Calculated properties

compound	symmetry	case	functional	remark	result
Cu2O(100) with 5.6 bridging OH per nm² (a model of copper's native oxide)	-	reaction MoCl5 → MoCl4* + Cl*, 1.43 nm² cell, gas at 10 Pa	transition-state theory on optB88-vdW//r2SCAN+rVV10	r2SCAN+rVV10 missed its lab check on sticking probabilities; a lower path may exist; a spin crossing wasn't calculated; an electron probably moves on adsorption; includes a rearrangement of the surface; with estimated vibrations	log10 of the rate constant from the adsorbed state in s⁻¹ at 250 °C 8.8
CaPd₂Si₂	#139	r2SCAN structure	PBEsol + Boltzmann transport with a constant mean free path	the same calculation in r2SCAN missed its lab check; a component's sign depends on the scattering that is assumed	weak-field ordinary Hall coefficient at 295 K with the magnetic field along the a axis 0.299 ×10⁻¹⁰ m³/C; low-field ordinary R_H (295 K, H ∥ c) 0.669 ×10⁻¹⁰ m³/C; direction-averaged ordinary low-field Hall coefficient R_H at 295 K (negative for electrons) 0.423 ×10⁻¹⁰ m³/C
Al	Fm-3m	F-O pair (F off-centre on a vacant Al site and interstitial O), 108-site supercell, 3.21 Å apart, sharing no host neighbours, F beside 3 Al, O beside 3 Al	PBEsol on rescaled r2SCAN geometries	not checked against measurements; takes r2SCAN's k-mesh correction, which is too large for this functional; may include binding to the vacancy beside F; the interaction reaches far, so further shells and periodic images may matter	binding energy of the complex (positive if association is favoured) 0.183 eV
elemental silicon (Si)	-	B at a substitutional site paired with an interstitial F atom, charge 0, atom: F with 2 Si at 1.74 to 1.77 Å, part of the defect	PBEsol ΔSCF on r2SCAN geometries	such values missed their lab check, which had only other elements; one k-point can split like atoms by about 0.3 eV	F 1s binding energy minus that of interstitial fluorine in charge state +1 -0.37 eV
three-step Rh(CH₂CHCH₂)(CO)₂/SiCl₄/H₂ thermal ALD process for RhSi on Si-terminated RhSi(011) (MnP type, b < a < c setting)	-	doses: 10 Pa for 2 s then 100 Pa for 10 s then 100 Pa for 10 s, with 5 s purges	a mean-field microkinetic model on rev-vdW-DF2 (worse than guessing on published processes)	this model missed its lab check; growth from the precursor alone may be false; the model has no sink for the precursor's carbon, so any that stays limits growth; unlimited, CVD-like growth from an endless supply of gas, off the film's composition, with solid C favoured	net growth per cycle of rhodium at a deposition temperature of 400 °C 42 atoms/nm²; net growth per cycle of silicon at a deposition temperature of 400 °C 0.54 atoms/nm²
bare (101̄0) surface of GaN	-	etch step *NH2 + *NH → *N + NH3(g) (NH3 forming from NH2 and a neighbouring NH; once the site has reacted with 3 HCl), 0.99 nm² cell	r2SCAN+rVV10	-	outward dipole moment of the cell at the TS relative to the unreacted surface -0.12 e Å; position of the slab's highest occupied electronic level after the step and loss of any gaseous product (vacuum level set to zero) -7.30 eV; lowest unoccupied orbital energy ε_LUMO of the slab relative to E_vac (post-step, any volatile product removed) -5.56 eV; Δμ per cell along the outward normal (final minus initial surface, any gaseous product removed) -0.27 e Å
InGaZnO₄ (amorphous, quench rate = 3 K/ps)	-	In atom (bonded to 6 O; 3.92 Å from the defect) (the higher in shift of 2 such) at an O vacancy holding one H (charge +1; as H on metal; the missing O was bonded to 2 In and 1 Ga; nearest metals Ga at 1.8 Å, In at 2.0 Å, In at 2.4 Å, Zn at 3.2 Å and Zn at 3.3 Å)	r2SCAN	not checked against measurements; a learned potential made the glass; without the cell's charged background, about 0.2 eV higher per unit of positive charge; with the core hole its sign may differ	In 1s XPS binding energy shift (initial-state approximation) referenced to the mean of all In sites in the defect-free film 0.37 eV; initial-state In 1s core-level binding energy shift relative to the same atom in the defect-free structure 0.43 eV
amorphous In-Zn oxide (In:Zn = 1:2)	-	O atom (bonded to 2 In and 2 Zn at 2.01 to 2.23 Å), defect-free, quenched sample 2	HSE06 on r2SCAN geometries	such values missed their lab check; a learned potential made the glass	¹⁷O quadrupole coupling C_Q (eQV_zz/h) 6.57 MHz